rev-vdW-DF2 predicts that LaBiOSe2 (space group P4/nmm) has a volume of 25.1 Å³/atom.